Computed values

Calculations on the gas-phase reaction InMe2(dmp) + NH3 → InMe2(NH2) + NMe2Pr (dmp: 3-dimethylaminopropyl) with ωB97M-V//PBE0-D3(BJ) (remark: not checked against measurements; the barrier from the reactants' complex may be much higher) yield an activation enthalpy at 298 K (one step, from separated reactants) of 112.2 kJ/mol, a Gibbs energy of activation at 298 K and 1 bar (one step, from separated reactants) of 158 kJ/mol, a Gibbs energy of activation at 500 K and 1 bar (one step, from separated reactants) of 189 kJ/mol and a Gibbs energy of activation at 700 K and 1 bar (one step, from separated reactants) of 220 kJ/mol.
Calculations on the gas-phase reaction BMe2(OEt) → BHMe2 + MeCHO with ωB97M(2)//PBE0-D3(BJ) (remark: not checked against measurements) yield an activation enthalpy at 298 K (one step) of 222.2 kJ/mol.
Calculations on the gas-phase reaction SnH3Me → SnH2 + CH4 with r2SCAN-D4//PBE0-D3(BJ) (remark: not checked against measurements) yield an activation enthalpy at 298 K (one step) of 210.1 kJ/mol.
With CCSD(T)//ωB97X-D3(BJ), we obtain for the homogeneous gas reaction in which In(CH$_3$)$_3$ and BCl$_3$ swap ligands to yield In(CH$_3$)$_2$Cl and BCl$_2$CH$_3$ (remark: not checked against measurements; its basis overbinds saddles with such heavy atoms, so the barrier is probably too low) an activation enthalpy at 298 K (from separated reactants, singlet path) of 11.9 kJ/mol.
Calculations on the gas-phase reaction Y(Me-amd)3 + H2O → Y(OH)(Me-amd)2 + HMe-amd (Me-amd: N,N'-dimethylacetamidinato) with ωB97M-V//PBE0-D3(BJ) (remark: not checked against measurements; the saddle lies below the separated products; the reactants first form a complex; the barrier from the reactants' complex may be much higher) yield an activation enthalpy at 298 K (one step, from separated reactants) of -57.8 kJ/mol, a Gibbs energy of activation at 298 K and 1 bar (one step, from separated reactants) of -8 kJ/mol, a Gibbs energy of activation at 500 K and 1 bar (one step, from separated reactants) of 27 kJ/mol and a Gibbs energy of activation at 700 K and 1 bar (one step, from separated reactants) of 61 kJ/mol.
With PW6B95-D3(BJ)//ωB97X-D3(BJ) (ωB97X-V for some structures), we obtain for the gas-phase reaction MoOCl4 + SiF(OH)(OSiH3)2 → Mo(OSiF(OSiH3)2)(OH)Cl4 (second reactant: a molecular model of a silanol beside a fluoride; surface modeled: silica) (remark: not checked against measurements) an activation enthalpy at 298 K (from separated reactants, singlet path) of 81.7 kJ/mol.
With ωB97M-V//ωB97X-D3(BJ), we obtain for the gas-phase reaction Si(CH3)2(N(CH3)2)2 + Si(OH)(OSiH3)3 → Si(CH3)2(N(CH3)2)(OSi(OSiH3)3) + HN(CH3)2 (second reactant: a molecular model of a lone silanol; surface modeled: silica) (remark: not checked against measurements; part of the path wasn't followed, so the barrier may be higher) an activation enthalpy at 298 K (from separated reactants, singlet path) of 14.8 kJ/mol.
Calculations on the gas-phase reaction Y(nPr)3 → YH(nPr)2 + propene with PBE0-D3(BJ) (remark: not checked against measurements; the saddle lies below the separated products) yield an activation enthalpy at 298 K (one step) of 66.8 kJ/mol and an activation entropy at 298 K and 1 bar (one step) of 6 J/(mol K).
Calculations on the gas-phase reaction TiEt(NMe2)3 → TiH(NMe2)3 + C2H4 with ωB97M(2)//PBE0-D3(BJ) (remark: not checked against measurements) yield an activation enthalpy at 298 K (one step) of 156.5 kJ/mol.
Calculations on the formation of RuH(CH$_2$CHCHCH$_2$)Cl(CO)$_2$ from Ru(CH$_2$CHCHCH$_2$)(CO)$_2$ and HCl by gas-phase oxidative addition with PBE0-D3(BJ)//ωB97X-D3(BJ) (remark: the same calculation in ωB97M-V missed its lab check on activation energies; part of the path wasn't followed, so the barrier may be higher) yield an activation enthalpy at 298 K (from separated reactants, singlet path) of -24.2 kJ/mol.
With PBE0-D3(BJ), we obtain for the gas-phase reaction GaCl2(NHMe) → GaHCl2 + HN=CH2 (remark: not checked against measurements) an activation enthalpy at 298 K (one step) of 180.0 kJ/mol and an activation entropy at 298 K and 1 bar (one step) of -14 J/(mol K).
With ωB97M(2)//PBE0-D3(BJ), we obtain for the gas-phase reaction Sc(OtBu)3 → Sc(OH)(OtBu)2 + Me2C=CH2 (remark: not checked against measurements) an activation enthalpy at 298 K (one step) of 269.1 kJ/mol.
With r2SCAN-D4//ωB97X-D3(BJ), we obtain for the protolytic elimination of HF from InF$_3$ + HCOOH to form In(HCOO)F$_2$ in the gas phase (remark: the same calculation in ωB97M-V missed its lab check on activation energies; the saddle lies below the separated products) an activation enthalpy at 298 K (from separated reactants, singlet path) of -98.9 kJ/mol.
Calculations on the gas-phase reaction Ga(NEtMe)3 + HF → GaF(NEtMe)2 + HNEtMe with PBE0-D3(BJ) (remark: not checked against measurements; the reactants first form a complex; the barrier from the reactants' complex may be much higher) yield an activation enthalpy at 298 K (one step, from separated reactants) of -51.2 kJ/mol and an activation entropy at 298 K and 1 bar (one step, from separated reactants) of -148 J/(mol K).
Calculations on the gas-phase reaction GeH3(NEt2) → GeH3(NHEt) + C2H4 with CCSD(T)//PBE0-D3(BJ) (remark: not checked against measurements) yield an activation enthalpy at 298 K (one step) of 266.5 kJ/mol.
With r2SCAN-D4//ωB97X-D3(BJ), we obtain for the gas-phase reaction SiCl3(CH2CH2CH3) + cyclo[NHSiH2NHSiH2] → SiCl2(CH2CH2CH3)(cyclo[NSiH2NHSiH2]) + HCl (second reactant: a molecular model of a silazane ring of two Si; surface modeled: silicon nitride) (remark: not checked against measurements; a structure keeps a stray imaginary mode; part of the path wasn't followed, so the barrier may be higher) an activation enthalpy at 298 K (from separated reactants, singlet path) of 45.9 kJ/mol.
With ωB97M-V//PBE0-D3(BJ), we obtain for the gas-phase reaction CoBr2 + SiH4 → CoHBr + SiH3Br (remark: not checked against measurements; the saddle lies below the separated products; oxidative addition wasn't searched) an activation enthalpy at 298 K (one step, from separated reactants) of 80.2 kJ/mol, a Gibbs energy of activation at 298 K and 1 bar (one step, from separated reactants) of 115 kJ/mol, a Gibbs energy of activation at 500 K and 1 bar (one step, from separated reactants) of 139 kJ/mol and a Gibbs energy of activation at 700 K and 1 bar (one step, from separated reactants) of 163 kJ/mol.
With r2SCAN-D4//PBE0-D3(BJ), we obtain for the gas-phase reaction Si(NEt2)4 → SiH(NEt2)3 + EtN=CHMe (remark: not checked against measurements) an activation enthalpy at 298 K (one step) of 307.2 kJ/mol.
Calculations on the gas-phase reaction Nb(NEtMe)5 + NH3 → Nb(NH2)(NEtMe)4 + HNEtMe with ωB97M(2)//PBE0-D3(BJ) (remark: not checked against measurements; the barrier from the reactants' complex may be much higher) yield an activation enthalpy at 298 K (one step, from separated reactants) of 30.4 kJ/mol.
Calculations on the gas-phase reaction SiF3(O2CH) → SiHF3 + CO2 with CCSD(T)//PBE0-D3(BJ) (remark: not checked against measurements) yield an activation enthalpy at 298 K (one step) of 243.0 kJ/mol.
Calculations on the gas-phase protolysis ScCp3 + HCOOH → Sc(HCOO)Cp2 + CpH with ωB97M-V//ωB97X-D3(BJ) (remark: this method missed its lab check on activation energies) yield an activation enthalpy at 298 K (from separated reactants, singlet path) of -50.1 kJ/mol.
Calculations on the gas-phase reaction MoH2Cp2 + cyclo[OSiH2OSiH2] → MoH(OSiH2OSiH3)Cp2 (second reactant: a molecular model of a siloxane ring of two Si; surface modeled: silica) with PBE0-D3(BJ)//ωB97X-D3(BJ) (remark: not checked against measurements) yield an activation enthalpy at 298 K (from separated reactants, singlet path) of 144.3 kJ/mol.
With r2SCAN-D4//PBE0-D3(BJ), we obtain for the gas-phase reaction SiF3(NEtMe) → SiHF3 + MeN=CHMe (remark: not checked against measurements) an activation enthalpy at 298 K (one step) of 274.2 kJ/mol.
With ωB97M-V, we obtain for the gas-phase reaction Ru(acac)3 → Ru(acac)2(CH3) + CH3C(O)CHCO (acac: acetylacetonate) (remark: this method missed its lab check on main-group barriers; a bond opens before this saddle, over an unknown barrier) an activation enthalpy at 298 K (one step) of 246.3 kJ/mol and an activation entropy at 298 K and 1 bar (one step) of 1 J/(mol K).